Relaxed structures from a DFT study of interstitial Si in InAl3As4 (P-43m)

They can include metastable forms and reference structures, such as a clean host or a free molecule. Learned potentials proposed many of the starting structures, and made any amorphous part.

A periodic cell (Al36As48In12Si, charge -1, atomic moments summing to 0.3 μB), relaxed in r2SCAN:
97
Lattice="5.7807 11.5614 5.7807 5.7807 5.7807 -11.5614 -5.7807 11.5614 -5.7807" pbc="T T T"
Al 3.286 16.23 -14.007
Si 2.397 18.385 -13.871
As 1.327 15.3 -12.903
In 0.468 17.614 -12.018
Al 2.904 8.685 -11.568
In 0.008 11.573 -11.574
Al -2.822 14.54 -11.496
Al 2.914 14.262 -11.443
Al 2.87 20.427 -11.437
As -1.305 15.983 -10.221
As 7.18 18.778 -10.16
As 4.235 10.141 -10.09
As 4.245 15.826 -10.06
As 1.543 18.902 -10.017
As 4.293 21.731 -9.959
As 1.472 12.991 -9.941
Al 2.902 5.784 -8.669
Al 0.032 8.685 -8.678
Al 5.718 8.803 -8.688
Al -2.875 11.572 -8.667
Al 8.67 11.605 -8.67
Al -0.028 14.522 -8.728
Al 5.788 14.48 -8.682
Al 2.893 17.348 -8.665
Al 5.793 20.219 -8.702
Al 5.676 25.822 -8.716
Al 2.868 11.533 -8.613
Al 2.822 23.129 -8.607
As 4.259 7.337 -7.337
As 7.264 10.145 -7.273
As -1.494 13.108 -7.31
As 4.26 13.104 -7.313
As 1.494 15.862 -7.293
As 7.298 15.859 -7.295
As 4.277 18.866 -7.295
As 1.463 21.598 -7.264
As 7.286 21.606 -7.299
As 1.51 10.037 -7.237
As 4.173 24.591 -7.239
Al -2.835 14.56 -5.854
Al 2.911 8.651 -5.764
In -0.008 11.606 -5.787
In 5.768 11.643 -5.78
Al 2.88 14.467 -5.808
Al 8.681 14.48 -5.778
In 0.019 17.423 -5.817
In 5.79 17.365 -5.793
Al 2.901 20.247 -5.776
In -5.726 11.583 -5.728
As -1.348 9.809 -4.458
As -4.321 13.344 -4.362
As 1.59 7.204 -4.291
As 4.291 10.082 -4.296
As 1.515 13.087 -4.277
As 7.295 13.103 -4.259
As 4.293 15.826 -4.313
As 10.087 15.836 -4.262
As -1.483 15.931 -4.315
As 1.523 18.88 -4.264
As 7.309 18.855 -4.285
As 4.29 21.625 -4.272
Al 3.013 5.711 -2.978
Al 0.103 14.623 -2.968
Al 0.014 2.888 -2.889
Al 0.097 8.576 -2.923
Al 5.757 8.672 -2.892
Al 2.906 11.56 -2.901
Al 5.789 14.473 -2.878
Al 2.939 17.347 -2.94
Al 0.005 20.266 -2.887
As 1.542 4.314 -1.575
As 4.313 18.819 -1.576
As -1.469 7.258 -1.523
As 4.243 7.307 -1.533
As 1.516 10.056 -1.542
As 4.273 13.079 -1.516
As 7.308 15.841 -1.501
As 1.584 15.89 -1.517
As -1.499 18.877 -1.507
As 1.523 21.632 -1.489
As -1.4 13.556 -1.416
In -0.233 11.498 -0.241
Al 2.892 20.137 -0.08
In 0.051 5.773 -0.024
Al 2.899 8.703 -0.006
In 5.795 11.602 0.01
Al 2.867 14.419 0.01
In -0.005 17.321 -0.034
In 5.786 17.336 -0.01
As 1.511 7.32 1.492
As 4.282 10.09 1.504
As 7.321 13.096 1.512
As 4.278 15.815 1.493
As 1.514 18.8 1.465
Al 2.86 11.603 2.852
Al 2.903 17.317 2.884
As 4.29 13.064 4.282

A periodic cell (Al36As48In12Si, charge +1, atomic moments summing to 0.4 μB), relaxed in r2SCAN with forces of up to 0.16 eV/Å left:
97
Lattice="5.7807 11.5614 5.7807 5.7807 5.7807 -11.5614 -5.7807 11.5614 -5.7807" pbc="T T T"
As 1.551 18.789 -15.785
Al 0.013 14.447 -14.462
Al 2.948 17.287 -14.39
As 1.514 15.81 -13.058
As 4.262 18.842 -13.018
As 4.299 24.67 -13.023
Al 2.915 14.423 -11.572
In 0.025 17.331 -11.568
In 5.781 17.324 -11.526
Al 2.895 20.213 -11.485
In 5.79 23.115 -11.548
As 4.269 10.034 -10.056
As 1.531 13.045 -10.083
As -1.485 15.818 -10.09
As 7.293 13.055 -10.037
As 4.277 15.807 -10.049
As 1.503 18.812 -10.025
As 7.289 18.841 -10.045
As 4.294 21.619 -10.037
Al 2.891 11.549 -8.677
Al 0.045 14.448 -8.731
Al 5.783 14.44 -8.653
Al 2.892 17.301 -8.66
Al -0.005 20.22 -8.675
Al 5.788 20.222 -8.659
Al 2.89 23.108 -8.665
Al 5.726 8.663 -8.576
Al 8.668 11.603 -8.551
As -1.41 12.953 -7.411
As 4.236 7.253 -7.253
As 1.502 10.046 -7.311
As 4.264 13.057 -7.284
As 1.493 15.808 -7.275
As 7.286 15.83 -7.278
As 4.266 18.828 -7.304
As 1.497 21.599 -7.296
As 7.288 21.616 -7.287
As 4.271 24.635 -7.311
As 7.265 10.057 -7.156
Al -2.85 14.4 -6.178
In -0.013 17.384 -5.855
Al 2.876 8.684 -5.791
In 0.035 11.525 -5.756
Al 2.889 14.435 -5.768
Al 8.681 14.483 -5.753
In 5.771 17.336 -5.785
Al 2.879 20.201 -5.805
Al 8.658 20.226 -5.782
In 5.774 23.126 -5.803
In 5.744 11.61 -5.697
As 1.486 7.319 -4.315
As -1.5 10.041 -4.284
As 4.256 10.04 -4.262
As 1.514 13.047 -4.259
As 4.273 15.826 -4.28
As 10.088 15.872 -4.269
As 1.486 18.829 -4.279
As 7.287 18.834 -4.282
As 4.281 21.582 -4.323
As 7.308 13.092 -4.245
As -1.434 15.799 -4.244
Al 2.899 5.809 -3.008
Al 2.877 23.065 -2.966
Al -0.001 8.656 -2.888
Al 2.879 11.529 -2.869
Al 5.773 14.451 -2.88
Al 2.88 17.322 -2.903
Al 8.657 17.33 -2.89
Al 0 20.237 -2.895
Al 5.776 20.217 -2.912
Al 0.029 14.382 -2.823
As 1.46 4.309 -1.728
As -1.498 7.266 -1.521
As 4.223 7.293 -1.544
As 1.484 10.04 -1.487
As 4.258 13.059 -1.519
As 1.5 15.832 -1.504
As 7.276 15.833 -1.504
As 4.254 18.852 -1.535
As 1.515 21.621 -1.512
In 0.02 5.751 -0.024
Al 2.879 8.666 0.012
In 5.769 11.545 -0.027
Al 2.872 14.431 -0.015
Al 8.671 14.442 -0.02
In 5.769 17.356 -0.024
Al 2.888 20.22 -0.006
As 4.239 15.847 1.447
Si 1.909 3.902 1.475
As 4.276 10.05 1.498
As 7.289 13.043 1.468
As 1.517 18.842 1.507
Al 5.735 14.432 2.771
Al 2.886 11.543 2.888
Al 2.892 17.327 2.882
As 4.258 13.099 4.232
In 5.753 11.586 5.712

A periodic cell (Al36As48In12Si, charge +3, atomic moments summing to 0.5 μB), relaxed in r2SCAN:
97
Lattice="5.7807 11.5614 5.7807 5.7807 5.7807 -11.5614 -5.7807 11.5614 -5.7807" pbc="T T T"
Al 2.906 17.324 -14.413
As 4.234 13.06 -13.075
As 1.504 15.808 -13.091
As 4.252 24.618 -13.079
Al 2.896 14.453 -11.552
Al 2.905 20.192 -11.561
In 5.762 23.116 -11.574
In 0.1 17.255 -11.48
As 4.33 10.05 -10.053
As 1.481 13.084 -10.071
As -1.535 15.835 -10.068
As 4.274 15.842 -10.062
As 7.281 18.85 -10.059
As 4.257 21.613 -10.075
As 7.268 24.612 -10.057
As 7.3 13.087 -10.04
As 1.511 18.864 -10.035
Al 2.815 8.667 -8.671
Si 5.913 8.659 -8.679
Al 2.884 11.682 -8.653
Al -0.008 14.469 -8.667
Al 5.778 14.467 -8.683
Al 2.886 17.324 -8.668
Al 5.767 20.225 -8.7
Al 2.875 23.093 -8.675
Al 5.767 25.977 -8.674
Al -0.004 20.227 -8.645
As 4.319 7.286 -7.293
As 7.288 10.043 -7.305
As -1.545 13.083 -7.322
As 4.285 13.103 -7.269
As 1.489 15.843 -7.282
As 7.301 15.829 -7.294
As 4.243 18.881 -7.304
As 1.49 21.617 -7.279
As 7.25 21.639 -7.308
As 4.251 24.615 -7.303
As 1.452 10.093 -7.243
In 5.641 17.228 -5.898
Al 8.653 20.216 -5.912
In 5.76 11.555 -5.788
Al 8.653 14.417 -5.788
Al -2.87 14.487 -5.788
Al 2.865 14.464 -5.777
In 0.001 17.363 -5.781
In 11.53 17.357 -5.777
Al 2.851 20.228 -5.774
In 5.76 23.135 -5.787
Al 2.882 25.984 -5.787
In -0.141 11.676 -5.664
Al 2.876 8.676 -5.648
As -1.541 10.019 -4.26
As 7.281 13.039 -4.285
As -4.255 13.073 -4.272
As 1.519 13.069 -4.26
As -1.487 15.836 -4.287
As 10.062 15.801 -4.3
As 7.229 18.806 -4.312
As 1.491 18.857 -4.258
As 4.234 21.643 -4.298
As 1.476 7.263 -4.246
As 4.288 10.07 -4.248
As 4.251 15.82 -4.246
Al 2.896 5.778 -2.88
Al -0.009 8.667 -2.863
Al 2.877 11.549 -2.866
Al 5.768 14.41 -2.899
Al 0.001 14.454 -2.885
Al 8.651 17.2 -2.903
Al -2.872 17.336 -2.93
Al 2.85 17.332 -2.889
Al -0.025 20.235 -2.886
Al 5.623 20.234 -2.888
Al 2.844 23.117 -2.891
As 1.511 4.245 -1.532
As 4.264 7.286 -1.509
As 1.493 10.048 -1.497
As -1.5 13.062 -1.512
As 4.254 13.067 -1.508
As 1.491 15.83 -1.5
As 7.251 15.801 -1.488
As 4.225 18.83 -1.486
As 1.476 21.628 -1.49
In 0.11 5.87 -0.097
Al 2.897 8.679 -0.005
In 0.003 11.563 0.003
In 5.763 11.564 -0.008
Al 2.877 14.447 -0.005
In 5.764 17.341 -0.001
Al 2.842 20.227 0.003
As 4.272 10.056 1.498
As 7.273 13.064 1.496
As 4.267 15.833 1.49
Al 2.877 11.552 2.859
Al 5.772 14.45 2.857
Al 2.88 17.326 2.864
As 4.277 13.054 4.234

A periodic cell (Al36As48In12Si, charge +2), relaxed in r2SCAN:
97
Lattice="5.7807 11.5614 5.7807 5.7807 5.7807 -11.5614 -5.7807 11.5614 -5.7807" pbc="T T T"
As 1.504 18.839 -15.831
As 4.282 13.079 -13.058
As 1.505 15.812 -13.078
As 4.265 18.838 -13.075
As 4.262 24.616 -13.064
Al 2.812 20.313 -11.69
Al 2.872 14.437 -11.566
In -0.028 17.291 -11.61
Al 2.92 8.648 -11.53
In -0.025 11.597 -11.523
As 4.28 10.06 -10.053
As 7.282 13.069 -10.054
As -1.501 15.829 -10.051
As 4.279 15.844 -10.054
As 1.515 13.073 -10.031
As 1.496 18.837 -10.039
As 7.29 18.835 -10.045
As 4.273 21.624 -10.044
As 7.285 24.614 -10.044
Si 4.178 18.9 -9.912
Al 5.76 8.648 -8.693
Al 2.884 11.539 -8.66
Al -0.039 14.407 -8.668
Al 5.768 25.997 -8.679
Al 5.792 14.438 -8.649
Al 2.765 17.157 -8.558
Al 8.689 17.313 -8.647
Al 5.935 20.335 -8.579
Al 2.855 23.128 -8.629
As 4.265 7.29 -7.288
As 1.5 10.041 -7.279
As 7.211 10.112 -7.335
As -1.534 13.043 -7.282
As 4.255 13.074 -7.294
As 7.3 15.812 -7.281
As 4.262 18.842 -7.278
As 10.05 18.847 -7.288
As 1.484 21.626 -7.262
As 4.264 24.631 -7.287
As 1.405 15.746 -7.18
As 7.355 21.691 -7.196
Al 2.883 8.661 -5.773
In -0.007 11.553 -5.784
In 5.756 11.594 -5.763
Al -2.901 14.439 -5.78
Al 8.683 14.437 -5.76
In 5.829 17.289 -5.754
In 11.558 17.336 -5.782
Al 2.85 20.261 -5.754
Al 2.895 14.405 -5.738
In -0.04 17.365 -5.734
As 1.511 7.267 -4.277
As -1.503 10.043 -4.278
As 4.285 10.047 -4.283
As 1.498 13.038 -4.253
As 7.291 13.063 -4.264
As -1.52 15.82 -4.264
As 4.272 15.827 -4.276
As 10.059 15.833 -4.275
As 1.506 18.843 -4.262
As 7.285 18.846 -4.266
As 4.275 21.606 -4.272
Al 0.003 2.883 -2.885
Al -2.857 5.794 -2.894
Al 2.884 5.763 -2.889
Al -0.003 8.643 -2.913
Al -2.907 11.53 -2.908
Al 2.913 11.553 -2.895
Al 5.786 14.447 -2.878
Al 0.01 14.455 -2.895
Al 2.901 17.338 -2.89
Al 8.669 17.319 -2.887
Al -0.002 20.227 -2.877
Al 5.774 20.221 -2.88
Al 2.874 23.095 -2.882
Al 5.763 8.697 -2.849
As 1.565 9.987 -1.559
As 1.504 4.267 -1.502
As 4.27 7.275 -1.51
As 4.265 13.07 -1.505
As 1.517 15.824 -1.515
As 7.283 15.83 -1.499
As 4.266 18.843 -1.504
As 1.495 21.601 -1.494
In 0.089 11.485 -0.097
In 0.004 5.775 -0.001
Al 2.908 8.648 0.016
In 5.769 11.587 0.023
Al 8.661 14.446 0.006
Al 2.9 14.462 -0.002
In 5.777 17.337 -0.004
In 0.043 17.355 -0.042
Al 2.886 20.22 0.003
As 4.28 10.049 1.504
As 7.294 13.063 1.521
As 4.279 15.829 1.509
Al 2.891 5.784 2.877

A periodic cell (Al18As24In6Si), relaxed in r2SCAN:
49
Lattice="-5.7807 -5.7807 5.7807 -5.7807 5.7807 5.7807 -5.7807 0 -11.5614" pbc="T T T"
Al -8.458 0.069 -8.822
As -9.646 -1.367 -7.257
As -7.229 1.565 -7.331
In -5.823 -0.014 -5.826
Al -8.672 2.885 -5.818
Al -8.516 -2.893 -5.73
As -12.832 4.425 -4.468
As -9.962 -4.261 -4.266
As -10.052 1.483 -4.336
As -7.239 -1.465 -4.202
Al -11.499 -2.908 -2.955
Al -14.261 -0.131 -2.962
Al -11.557 2.911 -2.984
Al -3.173 -0.151 -2.917
Al -8.678 0.031 -2.896
Al -5.852 2.906 -2.86
Al -5.885 -2.927 -2.819
As -10.105 -1.464 -1.566
As -13.007 1.5 -1.561
As -7.313 1.502 -1.459
As -10.079 4.247 -1.513
As -7.382 -4.294 -1.445
As -4.382 -1.653 -1.419
Al -8.845 -2.892 -0.05
In -11.568 0.001 -0.008
In -5.786 -0.024 0.033
Al -8.701 2.902 0.021
As -7.611 -1.347 1.386
As -10.167 -4.279 1.503
As -13.089 -1.505 1.489
As -10.16 1.571 1.514
As -4.352 1.48 1.583
As -7.346 4.29 1.559
Al -6.811 -2.949 2.938
Al -14.472 -0.044 2.905
Al -8.846 0.094 2.931
Al -5.823 2.885 2.919
Si -4.639 -3.464 3.538
As -10.19 -1.43 4.331
As -7.288 1.472 4.258
As -7.845 -4.502 4.428
In -5.534 -5.409 5.385
In -5.704 -0.063 5.659
Al -8.51 2.961 5.78
Al -8.883 -2.861 5.851
In -11.626 0.103 5.912
As -7.185 -1.623 7.14
As -9.748 1.426 7.22
As -9.997 -1.537 9.964

A periodic cell (Al36As48In12Si), relaxed in r2SCAN:
97
Lattice="5.7807 11.5614 5.7807 5.7807 5.7807 -11.5614 -5.7807 11.5614 -5.7807" pbc="T T T"
As 1.465 18.807 -15.851
Al 2.893 11.532 -14.425
Al 0.163 14.411 -14.22
As 4.261 13.061 -13.064
As 4.258 18.877 -13.076
As 1.609 15.876 -12.953
In 5.76 17.366 -11.571
In 0.002 11.527 -11.497
Al -2.889 14.43 -11.515
Al 2.92 14.43 -11.521
In 0.008 17.354 -11.529
Al 2.888 20.238 -11.542
In 5.622 23.336 -11.511
As 4.268 10.035 -10.054
As 4.239 15.864 -10.077
As 1.523 13.051 -10.025
As -1.496 15.832 -10.041
As 1.51 18.862 -10.025
As 4.27 21.634 -10.043
As 7.306 24.631 -9.988
Al 5.671 14.359 -8.813
Al 5.764 8.637 -8.671
Al 8.615 11.499 -8.715
Al 0.004 14.436 -8.658
Al 2.882 17.339 -8.651
Al 5.785 20.251 -8.679
Al 0.008 8.631 -8.635
Al 2.881 11.518 -8.649
Al 2.902 23.02 -8.553
Al 2.875 5.797 -8.513
As 6.991 16.033 -7.672
As 1.49 10.043 -7.252
As 7.263 10.017 -7.29
As -1.521 13.054 -7.298
As 4.257 13.053 -7.286
As 1.499 15.832 -7.276
As 10.02 18.821 -7.294
As 4.298 18.851 -7.303
As 7.275 21.608 -7.254
As 4.267 7.328 -7.21
As 1.489 21.567 -7.218
As 4.283 24.595 -7.226
As 9.166 15.262 -7.028
Al -2.903 8.672 -5.753
In 5.788 11.55 -5.805
In -0.008 11.581 -5.765
Al -2.914 14.408 -5.781
Al 2.884 14.45 -5.772
In -0.01 17.345 -5.773
In 11.477 17.256 -5.772
Al 2.931 20.205 -5.777
Al 8.668 20.209 -5.774
In -0.028 5.805 -5.726
Al 2.883 8.702 -5.718
In 5.774 17.346 -5.748
Al 8.971 14.226 -4.974
As -1.506 10.063 -4.27
As 1.493 13.096 -4.254
As -1.527 15.809 -4.313
As 4.277 15.823 -4.259
As 1.564 18.826 -4.321
As 1.505 7.293 -4.238
As 4.283 10.092 -4.242
As 7.321 18.805 -4.24
As 4.282 21.577 -4.233
As 7.198 12.931 -4.068
As 10.273 15.906 -3.843
Al 0.036 20.196 -2.966
Al 2.881 5.756 -2.876
Al -0.015 8.675 -2.873
Al 5.774 8.669 -2.871
Al -2.888 11.572 -2.891
Al 2.869 11.582 -2.876
Al -0.016 14.499 -2.875
Al 2.875 17.343 -2.88
Al 2.873 23.085 -2.866
Al 5.747 14.48 -2.81
Si -1.569 18.851 -1.714
As 1.493 4.242 -1.508
As 4.262 7.275 -1.513
As 1.483 10.071 -1.501
As 4.203 13.128 -1.495
As 1.383 15.987 -1.476
As 4.255 18.841 -1.483
As 1.482 21.584 -1.497
As 7.257 15.833 -1.421
In -0.02 5.75 -0.025
Al 2.885 8.678 -0.024
In 5.766 11.614 -0.047
Al 2.823 14.577 -0.043
As 4.297 10.077 1.416
As 1.481 13.17 1.416
As 1.491 7.257 1.452
As 7.278 13.044 1.528
As 4.265 15.828 1.521
Al 2.883 11.643 2.712
Al 5.762 14.424 2.902

A periodic cell (Al18As24In6Si), relaxed in r2SCAN with forces of up to 0.11 eV/Å left:
49
Lattice="-5.7807 -5.7807 5.7807 -5.7807 5.7807 5.7807 -5.7807 0 -11.5614" pbc="T T T"
In -5.824 0.042 -11.49
As -7.304 -1.504 -10.028
As -10.063 -1.579 -7.265
As -7.46 1.386 -7.225
In -5.646 0.03 -5.872
Al -8.556 -2.877 -5.782
Al -8.773 2.892 -5.784
In -11.533 -0.168 -5.632
As -9.786 -4.426 -4.337
As -7.127 -1.461 -4.337
As -10.054 1.493 -4.255
Si -10.279 -2.187 -3.612
Al -12.415 -2.792 -3.004
Al -8.518 0.044 -2.938
Al -2.861 -0.014 -2.893
Al -11.536 2.893 -2.915
As -13.02 1.49 -1.567
As -9.98 4.255 -1.567
As -4.236 -1.516 -1.518
As -7.182 1.567 -1.549
As -9.715 -1.443 -1.414
In -11.509 -0.045 -0.105
Al -8.493 -2.942 0.037
In -5.788 -0.03 -0.039
Al -8.619 2.884 -0.037
As -13.008 -1.575 1.382
As -10.017 1.484 1.433
As -9.97 -4.279 1.465
As -7.263 -1.467 1.544
As -4.342 1.48 1.507
As -7.269 4.272 1.495
Al -11.512 -2.89 2.778
Al -11.475 2.888 2.836
Al -5.836 -2.856 2.931
Al -14.272 -0.095 2.88
Al -3.001 -0.069 2.877
Al -8.641 0.054 2.888
Al -5.823 2.878 2.918
As -10.104 -1.47 4.147
As -12.963 1.487 4.237
As -7.321 -4.262 4.311
As -7.238 1.46 4.346
As -4.355 4.319 4.3
Al -8.886 -2.927 5.666
In -11.517 -0.026 5.779
Al -8.648 2.884 5.778
As -7.814 -1.316 7.097
As -10.157 1.61 7.273
Al -8.858 0.142 8.709

A periodic cell (Al18As24In6Si, charge -2), relaxed in r2SCAN with forces of up to 0.17 eV/Å left:
49
Lattice="-5.7807 -5.7807 5.7807 -5.7807 5.7807 5.7807 -5.7807 0 -11.5614" pbc="T T T"
Al -8.406 -0.082 -8.633
As -7.214 1.562 -7.168
As -10.048 4.26 -7.195
Al -8.639 -2.817 -5.836
In -11.52 -0.094 -5.796
Al -8.646 2.916 -5.704
In -5.623 0.106 -5.618
In -11.526 5.687 -5.577
As -9.994 -4.15 -4.308
As -7.263 -1.454 -4.325
As -10.031 1.412 -4.298
As -13.056 -1.507 -4.233
Al -11.844 2.644 -3.208
Al -11.527 -2.877 -2.852
Al -5.777 -2.818 -2.944
Al -8.634 -0.03 -2.862
Al -2.817 0.06 -2.842
As -11.095 4.728 -2.597
As -4.305 -1.452 -1.61
As -7.229 -4.15 -1.517
As -10.034 -1.488 -1.461
As -13.112 1.428 -1.496
As -7.241 1.449 -1.434
Si -9.469 4.673 -0.869
Al -8.635 -2.86 0.038
In -11.603 -0.057 0.039
In -5.687 -0.011 0.067
Al -8.613 2.749 0.162
As -7.241 -1.501 1.542
As -13.104 -1.48 1.623
As -10.088 1.413 1.578
As -4.158 1.457 1.6
As -9.991 -4.097 1.689
As -7.239 4.199 1.65
Al -5.747 -2.911 2.909
Al -8.683 -0.073 2.937
Al -11.571 -2.82 3.028
Al -14.496 0.07 2.973
Al -5.7 2.839 2.979
As -4.208 -1.492 4.202
As -7.273 1.421 4.272
As -7.191 -4.284 4.371
As -10.06 -1.487 4.41
Al -8.876 2.758 5.579
Al -8.643 -2.916 5.834
In -11.708 -0.024 5.805
As -7.572 4.1 7.023
As -10.121 1.44 7.268
Al -8.725 -0.042 8.693

A periodic cell (Al18As24In6Si, charge -2), relaxed in r2SCAN with forces of up to 0.29 eV/Å left:
49
Lattice="-5.7807 -5.7807 5.7807 -5.7807 5.7807 5.7807 -5.7807 0 -11.5614" pbc="T T T"
Al -8.679 -0.008 -8.661
As -10.008 -1.545 -7.287
As -7.282 1.481 -7.275
Al -8.565 -2.888 -5.807
In -5.771 -0.047 -5.782
Al -8.684 2.876 -5.795
In -11.545 5.741 -5.778
In -11.405 -0.091 -5.634
As -10.044 -4.23 -4.373
As -13.06 -1.561 -4.257
As -7.366 -1.392 -4.225
As -10.055 1.577 -4.207
Al -11.549 -2.943 -2.895
Al -2.888 0 -2.891
Al -5.811 2.811 -2.868
Al -11.596 2.927 -2.855
Al -8.718 0.081 -2.849
As -7.244 -4.285 -1.581
As -13.106 1.414 -1.586
As -10.021 4.416 -1.642
As -10.013 -1.588 -1.544
As -4.3 -1.452 -1.478
As -7.324 1.507 -1.427
Al -8.631 -2.965 -0.029
In -11.558 -0.17 -0.045
Al -8.771 2.929 -0.026
In -5.787 0.019 0.054
Si -10.886 2.073 0.666
As -10.057 -4.286 1.494
As -13.078 -1.572 1.508
As -7.229 -1.621 1.497
As -1.536 -1.503 1.495
As -7.289 4.308 1.466
As -4.301 1.5 1.575
As -9.203 1.831 2.406
Al -14.436 0.083 2.767
Al -11.529 2.898 2.833
Al -5.731 -2.956 2.889
Al -5.882 2.846 2.916
Al -8.499 -0.262 3.1
As -4.301 4.246 4.246
As -7.267 -4.303 4.287
As -10.077 -1.651 4.341
As -7.129 1.364 4.46
In -11.556 0.001 5.73
Al -8.656 2.858 5.714
Al -8.669 -2.974 5.827
As -10.047 1.49 7.218
Al -8.719 -0.028 8.608

A periodic cell (Al18As24In6Si, charge -2), relaxed in r2SCAN with forces of up to 0.18 eV/Å left:
49
Lattice="-5.7807 -5.7807 5.7807 -5.7807 5.7807 5.7807 -5.7807 0 -11.5614" pbc="T T T"
As -7.354 1.458 -7.272
Al -8.682 -3.015 -5.854
Al -8.724 2.864 -5.791
In -5.844 0.052 -5.667
As -7.339 -1.649 -4.363
As -10.104 -4.334 -4.311
As -10.12 1.463 -4.306
Al -8.826 -0.179 -2.977
Al -11.632 -2.98 -2.903
Al -11.585 2.859 -2.892
Al -5.801 2.885 -2.868
Al -2.974 0.159 -2.764
Si -6.863 0.791 -2.211
As -7.264 -4.319 -1.553
As -4.139 -1.66 -1.545
As -10.138 -1.631 -1.521
As -13.062 1.414 -1.548
As -10.186 4.346 -1.505
As -6.797 2.581 -0.603
In -5.746 -0.14 -0.153
Al -8.599 -2.917 -0.067
In -11.584 -0.083 -0.001
Al -8.864 3.179 0.193
As -7.247 -1.514 1.445
As -4.273 1.435 1.433
As -10 -4.186 1.456
As -13.124 -1.544 1.512
As -10.084 1.471 1.459
As -7.367 4.495 1.722
Al -5.781 -2.93 2.825
Al -8.575 0.048 2.814
Al -5.805 2.888 2.76
Al -14.489 -0.025 2.889
Al -2.903 -0.032 2.86
Al -11.559 2.852 2.862
As -4.256 -1.589 4.223
As -9.935 -1.433 4.167
As -7.188 1.472 4.224
As -4.291 4.239 4.218
As -7.269 -4.208 4.336
In -11.613 -0.153 5.711
In -5.76 -0.083 5.722
Al -8.6 2.774 5.746
In -5.813 5.713 5.733
Al -8.699 -2.847 5.767
As -10.075 1.439 7.213
As -7.291 -1.523 7.277
As -7.3 4.22 7.27
Al -8.693 -0.026 8.626

A periodic cell (Al18As24In6Si, charge -1, atomic moments summing to 0.3 μB), relaxed in r2SCAN:
49
Lattice="-5.7807 -5.7807 5.7807 -5.7807 5.7807 5.7807 -5.7807 0 -11.5614" pbc="T T T"
As -7.257 -1.46 -9.979
Al -8.681 -0.024 -8.622
As -7.281 1.482 -7.306
Al -8.587 -2.958 -5.853
In -5.767 -0.083 -5.862
Al -8.663 2.856 -5.823
In -11.488 5.69 -5.776
As -10.034 -4.266 -4.352
As -4.283 1.403 -4.35
As -7.399 -1.407 -4.335
As -10.122 1.496 -4.343
Al -2.848 -0.052 -2.966
Al -11.568 -2.937 -2.942
Al -5.893 -2.696 -2.918
Al -8.816 -0.016 -2.933
Al -5.925 2.62 -2.934
Al -11.582 2.833 -2.862
Al -14.262 0.039 -2.843
As -10.024 4.333 -1.668
As -10.043 -1.615 -1.561
As -15.713 -1.462 -1.55
As -4.282 -1.458 -1.486
As -7.434 1.375 -1.472
As -12.836 1.359 -1.349
Al -8.642 -3.083 -0.14
Al -8.567 3.112 -0.136
In -5.851 -0.018 0.057
In -11.036 -0.297 0.466
As -10.176 2.069 1.294
As -7.106 4.438 1.329
As -7.182 -1.86 1.393
As -13.061 -1.606 1.483
As -4.302 1.438 1.568
Si -9.188 -1.06 2.374
Al -14.423 -0.005 2.737
Al -5.686 3.059 2.798
Al -5.689 -3.072 2.889
Al -9.049 1.115 3.222
As -13 1.429 4.109
As -4.259 -1.588 4.243
As -7.226 -4.404 4.273
As -10.146 -2.039 4.317
As -7.072 1.825 4.368
In -11.201 0.09 5.457
In -5.795 -0.055 5.69
Al -8.605 -3.107 5.836
Al -8.625 2.998 5.839
As -7.279 -1.551 7.228
As -9.891 1.457 7.277

A periodic cell (Al36As48In12Si, charge -1, atomic moments summing to 0.3 μB), relaxed in r2SCAN:
97
Lattice="5.7807 11.5614 5.7807 5.7807 5.7807 -11.5614 -5.7807 11.5614 -5.7807" pbc="T T T"
As 1.512 18.886 -15.81
Al 2.825 17.335 -14.402
As 1.467 15.815 -13.049
As 4.17 18.769 -12.991
In 0.04 11.649 -11.585
Al 2.908 14.473 -11.554
In 5.772 5.859 -11.536
Al -2.872 14.484 -11.545
In 0.017 17.373 -11.542
Al 2.91 20.276 -11.511
As 4.403 21.73 -10.183
As 4.295 10.044 -10.091
As 1.535 13.104 -10.043
As -1.5 15.881 -10.039
As 4.292 15.85 -10.044
As 7.24 18.843 -9.986
As 1.517 18.876 -10.027
Al 2.969 23.147 -8.773
Al 2.892 5.786 -8.669
Al 5.783 8.691 -8.65
Al 0.09 8.805 -8.696
Al -2.88 11.602 -8.664
Al 2.941 11.563 -8.719
Al 8.663 11.567 -8.663
Al 0.005 14.484 -8.67
Al 5.807 14.462 -8.675
Al 2.895 17.354 -8.667
Al 5.752 20.301 -8.691
Al 5.768 26.014 -8.679
Al 8.598 17.374 -8.614
Al -0.021 20.176 -8.588
As 4.336 13.008 -7.351
As 1.532 21.716 -7.411
As 4.272 7.294 -7.284
As 1.583 10.116 -7.284
As 7.296 10.064 -7.266
As -1.495 13.097 -7.28
As 1.551 15.816 -7.304
As 4.258 18.897 -7.288
As 7.284 21.645 -7.287
As 4.259 24.66 -7.304
As 7.238 15.864 -7.228
Al 2.91 14.334 -5.87
Al 2.951 20.456 -5.898
In 0.002 5.801 -5.777
Al 2.907 8.681 -5.762
In -0.004 11.547 -5.797
In 5.787 11.544 -5.753
Al -2.889 14.478 -5.777
Al 8.676 14.477 -5.788
Al 8.66 20.239 -5.793
Al -2.873 8.787 -5.697
In 5.7 17.38 -5.723
In 0.476 17.089 -5.292
As 1.349 19.428 -4.463
As 1.507 13.023 -4.295
As 7.333 13.072 -4.304
As 4.355 15.585 -4.344
As 10.062 15.864 -4.285
As 7.279 18.863 -4.264
As 4.332 21.719 -4.294
As 1.528 7.295 -4.248
As 4.296 10.033 -4.238
As -1.497 10.133 -4.198
As -1.531 15.804 -4.221
Si 2.319 16.323 -3.392
Al 0.02 2.917 -2.887
Al -2.878 5.787 -2.887
Al 0.015 8.69 -2.876
Al 2.889 11.535 -2.887
Al -0.135 14.255 -2.894
Al -0.115 20.446 -2.867
Al 2.981 5.861 -2.802
Al 5.85 14.369 -2.847
Al 2.459 18.482 -2.513
As 1.527 4.307 -1.513
As -1.501 7.301 -1.506
As 1.539 10.033 -1.482
As 4.31 13.019 -1.496
As 7.284 15.852 -1.494
As -1.515 18.897 -1.545
As 1.502 21.701 -1.461
As 1.406 15.39 -1.414
As 4.461 19.154 -1.364
As 4.466 7.148 -1.317
In 0.247 17.454 -0.251
In 0.021 5.804 0
Al 2.974 8.617 -0.026
In 0.025 11.548 0.003
In 5.825 11.527 0.01
Al 2.952 14.303 0.092
As 1.532 7.306 1.504
As 4.163 10.172 1.499
As 7.293 13.091 1.501
As 4.281 15.841 1.493
As 1.542 18.878 1.521
As 4.264 13.104 4.262
